- B1 MgO, Na–N defect pair (Na$_{\mathrm{Mg}}$–N$_{\mathrm{O}}$), charge 0, spin 1, about C2v symmetry, nucleus: O with 6 Mg at 2.09 to 2.11 Å, 3.01 Å from the atom with the most spin, mean of 2 alike: HSE06 principal component of A(¹⁷O) with the smallest absolute value 0.99 MHz, intermediate-magnitude principal value of the ¹⁷O hyperfine tensor 1.43 MHz, principal component of A(¹⁷O) with the largest absolute value 1.47 MHz, core-polarisation term of the isotropic ¹⁷O HFCC -0.16 MHz
- monoclinic HfO$_{2}$, Rh interstitial (Rh$_{\mathrm{i}}$), charge 0, spin 1/2, about C1 symmetry, nucleus: O with 3 Hf at 2.09 to 2.23 Å and 1 Rh at 2.11 Å, 2.11 Å from the atom with the most spin: HSE06 (remark: this charge is never the stable one) principal component of A(¹⁷O) with the smallest absolute value -14.8 MHz, intermediate-magnitude principal value of the ¹⁷O hyperfine tensor -14.9 MHz, principal component of A(¹⁷O) with the largest absolute value -44.3 MHz, core-polarisation term of the isotropic ¹⁷O HFCC 7.61 MHz